Calculated properties

A (001)-oriented surface of Ni3Fe3B2 (space group No. 4) was studied in r2SCAN meta-GGA, where its surface energy equals 2.6 J/m2.